PBE+D3(BJ) gives Mo2ReS6 (Cm) a volume of 17.0 Å³ per atom. DFT-r2SCAN predicts that ordered In<sub>0.4</sub>Ga<sub>0.4</sub>Al<sub>0.2</sub>P(11-20) (R3m) (8.0 Å thick film) has an electron affinity of 3.98 eV. MACE-MPA-0 (machine-learned potential) gives TiPdSi<sub>2</sub> (Pmc2<sub>1</sub>) a bulk modulus B<sub>0</sub> of 73 GPa. SCAN gives ordered Ba<sub>0.5</sub>Sr<sub>0.5</sub>Cu<sub>2</sub>B<sub>2</sub>O<sub>6</sub> (I422) (remark: not the ground state) a largest atomic spin magnetic moment of 0.659 μB. PET-MAD-S 1.6+D3(BJ) (machine-learned potential) gives the (110) surface of half-Heusler TiPtGe (F-43m) (12.5 Å film) an E<sub>surf</sub> of 2.38 J/m2. DFT-r2SCAN predicts that chalcopyrite zinc tin phosphide (I-42d) has a Γ-point frequency of the computational cell's topmost phonon branch of 355.7 cm^-1. DFT-PBE predicts that ordered Na<sub>0.75</sub>Li<sub>1.25</sub>Se (P-43m) has a relative permittivity ε<sub>r</sub> (electronic contribution, averaged over directions) of 4.142, a n<sub>avg</sub> (long-wavelength limit, mean over directions) of 2.035 and a birefringence (n<sub>e</sub> − n<sub>o</sub>) of 0.000. DFT-PBE predicts that the (010) surface of Ga2Al2N3As (Cm) (5.1 Å film) has a valence band maximum below the vacuum level of 5.21 eV. HSE06@PBE predicts that Ge<sub>2</sub>Si(100) (C2/m) (film thickness: 18.0 Å, termination: H) has a calculated minimum direct band gap of 1.450 eV. SevenNet-0+D3(BJ) (machine-learned potential) predicts that an I<sub>Se</sub> center (next to 3 Bi) in MnBi<sub>2</sub>Se<sub>2</sub>Te<sub>2</sub> (P1) (1 in every 8 substituted) has a ΔE<sub>sub</sub> of -0.23 eV. DFT-PBE gives the (010) surface of AlInGa4P4As2 (Cm) (17.8 Å film) an electron affinity of 4.26 eV. DFT-r2SCAN predicts that ordered Ga<sub>0.5</sub>Al<sub>1.5</sub>O<sub>3</sub> (R-3) has a volume of 9.3 Å³ per atom.